Simulation summary

DFT (r2SCAN) gives LiSm(CO3)2 in R-3, No. 148 a density of 4.21 g/cm³ and a formation energy ΔEcp relative to the most competing phases of 57 meV/atom.
DFT (r2SCAN) gives MgThN2 in I4_1/amd, No. 141 a density of 7.56 g/cm³ and a cohesive energy of 5.65 eV/atom.
DFT (r2SCAN) gives Suzuki-type Na6CdCl8 a density of 2.52 g/cm³, a formation energy ΔEcp relative to the most competing phases of -6 meV/atom and a cohesive energy of 3.15 eV/atom.
DFT (r2SCAN) gives Cu2Si9P5 in Pmm2 a density of 2.97 g/cm³, a cohesive energy of 4.31 eV/atom and an electronic density of states at the Fermi level N(EF) of 0.19 per eV per atom.
r2SCAN+rVV10 gives NaPa3O8 in Pm-3m, No. 221 a density of 9.23 g/cm³, a formation energy ΔEcp relative to the most competing phases of -119 meV/atom and a cohesive energy of 7.45 eV/atom.
DFT (r2SCAN) gives ZrRuGe in P-62m, No. 189 a density of 8.87 g/cm³, a formation energy ΔEcp relative to the most competing phases of 17 meV/atom, a cohesive energy of 6.13 eV/atom and an electronic density of states at the Fermi level N(EF) of 0.42 per eV per atom.
DFT (r2SCAN) gives NbRuAs in P-62m, No. 189 a density of 9.68 g/cm³, a cohesive energy of 5.69 eV/atom and an electronic density of states at the Fermi level N(EF) of 0.745 per eV per atom.
r2SCAN+rVV10 gives Ba2HfTe2Se2 in I4/mmm, No. 139 a density of 6.17 g/cm³, a formation energy ΔEcp relative to the most competing phases of -17 meV/atom and a cohesive energy of 4.97 eV/atom.
DFT (r2SCAN) predicts that ZrRhBe2 in Fm-3m, No. 225 has a density of 6.90 g/cm³, a formation energy ΔEcp relative to the most competing phases of 152 meV/atom, a cohesive energy of 5.13 eV/atom and an electronic density of states at the Fermi level N(EF) of 0.33 per eV per atom.
In experiments on LiAlO2 (R-3m), the density is 3.401 g/cm³ (α). DFT (r2SCAN) gives layered alpha-LiAlO2 a density of 3.42 g/cm³, a formation energy ΔEcp relative to the most competing phases of -83 meV/atom and a cohesive energy of 5.68 eV/atom.
r2SCAN+rVV10 predicts that KPd3IrTe5 in R3m, No. 160 has a density of 8.21 g/cm³, a formation energy ΔEcp relative to the most competing phases of 88 meV/atom, a cohesive energy of 3.86 eV/atom and an electronic density of states at the Fermi level N(EF) of 0.43 per eV per atom.
DFT (r2SCAN) gives SrRh4Ga3Ge3 in P-6m2, No. 187 a density of 8.36 g/cm³, a cohesive energy of 4.50 eV/atom and an electronic density of states at the Fermi level N(EF) of 0.53 per eV per atom.